Simulation summary

Q: What does PBEsol give for Zn2CuMn (space group Pmmm) (remark: doubtful: the cells may differ in a second way, such as a distortion that only some of them made, so their differences needn't come from the stated change)?
A: The net spin moment is 0.6 Bohr magnetons per atom.

Q: What does PET-MAD-S 1.6 (machine-learned potential) give for the (001) surface of CdTe (space group P42/mnm) (11.5 Å film)?
A: The surface energy is 0.3 J/m^2.

Q: What does r2SCAN give for the neutral point defect Al(Ga) (site 1 of 2) in Al4Ga3InAs8 (space group C2) (32-atom cell)?
A: The calculated largest spacing between adjacent energy levels near the Fermi level is 1.280 eV and the calculated energy separation between the highest filled and lowest empty states is 1.280 eV.

Q: What does PBEsol give for InTlK4Cl6 (space group C2/m)?
A: The mean high-frequency relative permittivity is 3.163 and the direction-averaged n(0) is 1.779.

Q: What does LDA give for Fe6CoNi (space group P4/mmm)?
A: The cell volume per atom is 11 Å3/atom.

Task: estimate the vdW-DF-C09 result for V4MoPt5 (space group P4/mmm).
Answer: mean density of states in a window of roughly ±0.2 eV centred on EF 0.764 states/eV per atom

Q: What does HSE06 give for the point defect P(O) (site 3 of 4) in SnGe3O8 (space group Pmmm) (1 in 32)?
A: The calculated largest spacing between adjacent energy levels near the Fermi level is 1.224 eV and the calculated energy separation between the highest filled and lowest empty states is 0.000 eV.

Task: estimate the HISS+SOC result for RhCu2I6 (space group R-3).
Answer: mean density of states in a window of roughly ±0.4 eV centred on EF 0.608 states/eV per atom

Q: What does HSE06 give for Ga2Ni8Sb (001) (space group C2/m) (10.9 Å film)?
A: The workfunction is 4.4 eV.

Q: What does GAM give for Al4GaPAs4 (010) (space group Cm) (4.0 Å film)?
A: The EA is 3.4 eV.

Task: estimate the PET-OMat-S (machine-learned potential) result for the (100) surface of Au3In4Sb2 (space group Immm) (9.3 Å film).
Answer: surface energy 0.4 J/m^2

Task: estimate the TM result for TiWC2 (space group P31m).
Answer: mean density of states in a window of roughly ±0.4 eV centred on EF 0.451 states/eV per atom